* YHf9Re3Os (space group No. 194): DFT-r2SCAN E_f -0.13 eV/atom
* (H3O)Br·H2O (space group No. 2): r²SCAN+rVV10 E_f -0.92 eV/atom
* Li13Cr5O18 (space group No. 15): r²SCAN+U+rVV10 E_f -2.15 eV/atom
* Sr3As2S (space group No. 189): DFT-PBE E_f -1.33 eV/atom
* W5C4 (space group No. 166): DFT-r2SCAN E_f -0.08 eV/atom
* Na3Ni2OsO6 (space group No. 12): DFT-r2SCAN E_f -1.48 eV/atom
* Na2CdO2 (space group No. 15): DFT-PBEsol E_f -1.21 eV/atom
* KOsO3 (space group R-3): DFT-r2SCAN E_f -1.34 eV/atom
* CaMn2PdO6 (space group No. 65): r²SCAN+U E_f -1.96 eV/atom
* La3CuO5Cl (space group No. 129): r²SCAN+rVV10 E_f -3.12 eV/atom
* Na2SnS3 (space group No. 9): DFT-r2SCAN E_f -0.94 eV/atom
* La2Pt2O5 (space group No. 84): DFT-r2SCAN E_f -2.38 eV/atom
* Fe2Al5 (space group No. 12): DFT-r2SCAN E_f -0.17 eV/atom; vs observed: Fe2Al5 (Cmcm): formation enthalpy = -178 kJ/mol (298 K, reaction of elemental powders, possibly incomplete, DSC reaction synthesis)
* Li2MnSiO4 (dilithium manganese silicate) (space group No. 8): r²SCAN+U E_f -2.60 eV/atom
* TlCuCdTe2 (space group No. 119): r²SCAN+rVV10 E_f -0.25 eV/atom
* CsZn2F5 (space group I41md): DFT-PBE E_f -2.40 eV/atom
* Ba14Mn14WO31 (space group No. 196): r²SCAN+U E_f -2.38 eV/atom
* ScPdCuAu (space group No. 129): DFT-r2SCAN E_f -0.60 eV/atom
* Cs3Li2F5 (space group No. 38): r²SCAN0 E_f -2.92 eV/atom
* MnFePt2 (space group No. 139): DFT-r2SCAN E_f -0.53 eV/atom
* LiBaP (space group No. 194): r²SCANh E_f -1.13 eV/atom
* Li5ON (space group No. 166): DFT-r2SCAN E_f -1.08 eV/atom
* Th2O3Se (space group No. 129): r²SCAN+rVV10 E_f -3.76 eV/atom
* Er3Ni2Al2Si2 (space group No. 6): DFT-r2SCAN E_f -0.64 eV/atom
* Cs2ThO3 (caesium thorate) (space group No. 193): DFT-r2SCAN E_f -2.58 eV/atom
* LiTlF4 (space group No. 65): DFT-r2SCAN E_f -2.37 eV/atom
* TiO2 (titanium(IV) oxide) (space group No. 12): r²SCANh E_f -3.31 eV/atom; vs observed: TiO2 (phase not stated): formation enthalpy = -944.7 kJ/mol (298 K)
* RbMnO2 (space group No. 11): r²SCAN+U+rVV10 E_f -1.88 eV/atom
* RbInSe2 (rubidium indium selenide) (space group No. 140): HSEsol E_f -1.04 eV/atom
* Rb2TeO3 (rubidium tellurite) (space group No. 12): DFT-r2SCAN E_f -1.60 eV/atom
* B2 GdCu: DFT-PBE E_f -0.22 eV/atom
* Sr3EuO4 (space group No. 65): DFT-r2SCAN E_f -2.97 eV/atom